DFT results

| formula | symmetry | method | result |
|---|---|---|---|
| tetragonal Y2Mn3NiSi4 | P-4m2, tetragonal | PET-OMat-S (machine-learned potential) | volume 15.4 Å³/atom |
| rhombohedral PdCuSn6 | R-3, rhombohedral | MACE-MPA-0 (machine-learned potential) | bulk modulus 51 GPa |
| orthorhombic LaBiIn2O6 | Pmn21, orthorhombic | r2SCAN | lattice constant a 8.206 Å; lattice constant b 6.012 Å; lattice constant c 5.654 Å; density 8.019 g/cm³; mean distance to the nearest neighbour 2.190 Å |
| orthorhombic KLaZr2O6 | Amm2, orthorhombic | PBEsol | lattice constant a 8.306 Å; lattice constant b 5.790 Å; lattice constant c 5.836 Å; density 5.401 g/cm³; mean distance to the nearest neighbour 2.180 Å |